DFT results

LiSrAs (Pnma) by r2SCAN → nearest-neighbour Li–As distance 2.68 angstrom, nearest-neighbour Li–Sr distance 3.15 angstrom
Sr5Sb3F (I4/mcm) by HSE06 + spin-orbit coupling → thermopower S (undoped, a direction, 600 K) 232 uV/K, thermopower S (undoped, a direction, 900 K) 126 uV/K, Seebeck tensor component Scc at 600 K without doping -595 uV/K, Seebeck tensor component Scc at 900 K without doping -489 uV/K
LiCu2SbS4 (I-42m), at 300 K by r2SCAN → κ_lat 4.7 W/mK, lattice contribution to thermal conductivity in the isotopically pure limit 4.8 W/mK, κL at 100 nm grain size 2.2 W/mK, phonon thermal diffusivity Dph 2.6 mm²/s, isochoric heat capacity per unit volume 1.86 MJ/(m³ K), heat-capacity-weighted phonon–phonon linewidth in per cent of frequency 3.6
BaAgInSe3 (P2_1/m), p-type carriers by r²SCAN + spin-orbit coupling (remark: The undoped crystal's own electrons and holes change the coefficient by 10 μV/K or more up to 10¹⁸ per cm³ at 900 K, and the second set's often at heavier doping and lower temperature too. Those values hang on the gap, and on giving electrons and holes the same relaxation time. r2SCAN usually makes a gap too narrow. HSE06 gives these bands a gap of 1.30 eV) → thermoelectric power at room temperature and a carrier density of 1e+18 cm⁻³ 539 uV/K, thermoelectric power at room temperature and a carrier density of 1e+19 cm⁻³ 343 uV/K, thermoelectric power at room temperature and a carrier density of 1e+20 cm⁻³ 162 uV/K, thermoelectric power at room temperature and a carrier density of 1e+21 cm⁻³ 20 uV/K
MnTiF6 (Fm-3m) by r²SCAN+U (remark: has imaginary modes; without LO-TO splitting) → highest-frequency Γ mode without LO–TO splitting 650 cm⁻¹
SrLaAgSe2S (Cmcm), p-type carriers by r²SCAN + spin-orbit coupling → peak τ-scaled power factor σS²/τ at room temperature 7.5 ×10¹⁰ W/(m K² s), peak τ-scaled power factor σS²/τ at 600 K 24 ×10¹⁰ W/(m K² s), peak τ-scaled power factor σS²/τ at 900 K 39 ×10¹⁰ W/(m K² s)
YZnPO (R-3m) by r²SCAN + spin-orbit coupling → thermopower S (undoped, a direction, 900 K) 265 uV/K, Seebeck tensor component Scc at 900 K without doping -877 uV/K
Hg2SO4 (P2/c) by r²SCAN+rVV10 and r²SCAN → strongest infrared line wavenumber 927 cm⁻¹, absolute infrared intensity of the most intense band 1556 km/mol, total IR intensity 5117 km/mol, ωLO,max 1226 cm⁻¹
Ag2MgSnTe4 (I-42m), at 300 K by r²SCAN+rVV10 → third-order anharmonic force in classically sampled thermal configurations as a percent of the harmonic force 24, percent of heat-carrying phonon scattering due to four-phonon processes 33, off-diagonal contribution to lattice thermal conductivity in percent 9
M'-type YTaO4, p-type carriers by HSE06 + spin-orbit coupling → thermoelectric power at room temperature and a carrier density of 1e+18 cm⁻³ 604 uV/K, thermoelectric power at room temperature and a carrier density of 1e+19 cm⁻³ 407 uV/K, thermoelectric power at room temperature and a carrier density of 1e+20 cm⁻³ 219 uV/K, thermoelectric power at room temperature and a carrier density of 1e+21 cm⁻³ 81 uV/K
Fe6AlGe (P4/mmm) by r2SCAN → r.m.s. amplitude of thermal vibration of Fe along the c-axis at T = 298 K 0.071 angstrom, square root of the mean-square displacement (MSD) of Fe along an axis normal to c at 298 K 0.071 angstrom, r.m.s. amplitude of thermal vibration of Al along the c-axis at T = 298 K 0.070 angstrom, square root of the mean-square displacement (MSD) of Al along an axis normal to c at 298 K 0.072 angstrom, r.m.s. amplitude of thermal vibration of Ge along the c-axis at T = 298 K 0.070 angstrom, square root of the mean-square displacement (MSD) of Ge along an axis normal to c at 298 K 0.069 angstrom
BaLa2WO7 (P21/c) by r2SCAN → mean on-site interatomic force constant (IFC) for Ba 105 N/m, mean on-site interatomic force constant (IFC) for La 194 N/m, mean on-site interatomic force constant (IFC) for W 591 N/m, mean on-site interatomic force constant (IFC) for O 175 N/m
BaSrBiSbO6 (R3) by HSE06 → ε∞ 4.53, index of refraction 2.13, optical birefringence 0.057, below-gap reflectance 0.130, electronic polarizability 19.7 Å³ per formula unit
KMgP (P4/nmm), at 600 K by r2SCAN → third-order anharmonic force in classically sampled thermal configurations as a percent of the harmonic force 26, percent of heat-carrying phonon scattering due to four-phonon processes 16, off-diagonal contribution to lattice thermal conductivity in percent 6
LaRhC2 (P4_1), CB electrons by HSE06 + spin-orbit coupling → peak τ-scaled power factor σS²/τ at room temperature 8.7 ×10¹⁰ W/(m K² s), peak τ-scaled power factor σS²/τ at 600 K 27 ×10¹⁰ W/(m K² s), peak τ-scaled power factor σS²/τ at 900 K 47 ×10¹⁰ W/(m K² s)
CsTaB2O6 (Pmn2_1), CB electrons by r²SCAN + spin-orbit coupling → thermoelectric power at room temperature and a carrier density of 1e+18 cm⁻³ -476 uV/K, thermoelectric power at room temperature and a carrier density of 1e+19 cm⁻³ -282 uV/K, thermoelectric power at room temperature and a carrier density of 1e+20 cm⁻³ -124 uV/K, thermoelectric power at room temperature and a carrier density of 1e+21 cm⁻³ -43 uV/K